| Compound | Space group | Functional | Result |
|---|---|---|---|
| trigonal mercury rhenium chloride (HgReCl₆) | #151 | r2SCAN+rVV10 | energy gain ΔE of the spin-spiral (SS) state vs. the lowest collinear state 4.5 meV per magnetic atom; spin-spiral wavelength λ 10 Å; magnitude of the spin-spiral wave vector q 369 ° per nm |
| Na3Cu3O4 | C2/m | r2SCAN+U | energy gain ΔE of the spin-spiral (SS) state vs. the lowest collinear state 1.6 meV per magnetic atom; spin-spiral wavelength λ 15 Å; deviation from collinearity of the nearest mutually rotated spins in the spin spiral 69 degrees; magnitude of the spin-spiral wave vector q 238 ° per nm |
| orthorhombic chromium tungsten oxide (Cr₂WO₆) | #60 | r2SCAN+U | energy gain ΔE of the spin-spiral (SS) state vs. the lowest collinear state 0.0 meV per magnetic atom; magnitude of the spin-spiral wave vector q 0 ° per nm; deviation from collinearity of the nearest mutually rotated spins in the spin spiral 0.00 degrees; fraction of the spin-twist energy cost canceled by competing exchange interactions 0.00 % |
| monoclinic LiVP₂O₇ | #5 | r2SCAN+U | energy gain ΔE of the spin-spiral (SS) state vs. the lowest collinear state 0.0 meV per magnetic atom; magnitude of the spin-spiral wave vector q 0 ° per nm; deviation from collinearity of the nearest mutually rotated spins in the spin spiral 0.00 degrees |
| trigonal sodium iron molybdenum oxide (NaFeMoO₅) | #156 | r2SCAN+U | energy gain ΔE of the spin-spiral (SS) state vs. the lowest collinear state 13.3 meV per magnetic atom; magnitude of the spin-spiral wave vector q 362 ° per nm; spin-spiral wavelength λ 10 Å; deviation from collinearity of the nearest mutually rotated spins in the spin spiral 60 degrees |
| monoclinic iron gallium oxide (Fe₃GaO₆) | #8 | r2SCAN+U | energy gain ΔE of the spin-spiral (SS) state vs. the lowest collinear state 4.4 meV per magnetic atom; magnitude of the spin-spiral wave vector q 256 ° per nm; spin-spiral wavelength λ 14 Å; deviation from collinearity of the nearest mutually rotated spins in the spin spiral 79 degrees |
| FePd2Cu | P4/mmm | r²SCAN | energy gain ΔE of the spin-spiral (SS) state vs. the lowest collinear state 0.0 meV per magnetic atom; magnitude of the spin-spiral wave vector q 0 ° per nm; deviation from collinearity of the nearest mutually rotated spins in the spin spiral 0.00 degrees; fraction of the spin-twist energy cost canceled by competing exchange interactions 70 % |
| hexagonal iron indium oxide (FeInO₃) | #194 | r2SCAN+U | energy gain ΔE of the spin-spiral (SS) state vs. the lowest collinear state 12.1 meV per magnetic atom; magnitude of the spin-spiral wave vector q 721 ° per nm; spin-spiral wavelength λ 5 Å; deviation from collinearity of the nearest mutually rotated spins in the spin spiral 60 degrees |
| monoclinic CsLiFeCrV₂O₉ | #11 | r²SCAN | energy gain ΔE of the spin-spiral (SS) state vs. the lowest collinear state 0.0 meV per magnetic atom; deviation from collinearity of the nearest mutually rotated spins in the spin spiral 0.00 degrees; magnitude of the spin-spiral wave vector q 0 ° per nm |
| orthorhombic cadmium manganese titanium oxide (CdMn₃Ti₂O₈) | #44 | r2SCAN+U | energy gain ΔE of the spin-spiral (SS) state vs. the lowest collinear state 1.4 meV per magnetic atom; magnitude of the spin-spiral wave vector q 402 ° per nm; spin-spiral wavelength λ 9 Å; deviation from collinearity of the nearest mutually rotated spins in the spin spiral 90 degrees |
| Gd₂Zr₂O₇ pyrochlore | - | r²SCAN | energy gain ΔE of the spin-spiral (SS) state vs. the lowest collinear state 0.0 meV per magnetic atom; deviation from collinearity of the nearest mutually rotated spins in the spin spiral 0.00 degrees; magnitude of the spin-spiral wave vector q 0 ° per nm |
| rhombohedral magnesium vanadium oxide (MgVO₂) | #166 | r²SCAN | energy gain ΔE of the spin-spiral (SS) state vs. the lowest collinear state 1.2 meV per magnetic atom; magnitude of the spin-spiral wave vector q 404 ° per nm; spin-spiral wavelength λ 9 Å; deviation from collinearity of the nearest mutually rotated spins in the spin spiral 60 degrees |